DFT results

ordered Ba0.5Ca0.5O10 (space group I4/mmm); vdW-DF-cx (remark: doubtful: it includes the strain energy of another functional's geometry); ΔH_mix relative to BaO10 (P4/mmm) and CaO10 (P4/mmm): -9.092 meV per atom